Within ωB97X-D3(BJ), the gas-phase insertion Ti(CH3)2Cp2 + SiF2 → Ti(SiF2CH3)(CH3)Cp2 is found to have a Ti-C distance (reacting bond in the first reactant) of 2.14 Å, a Ti-C Mayer bond order (reacting bond in the first reactant) of 1.11 and a Hirshfeld charge on the Ti in the first reactant of 0.34 e.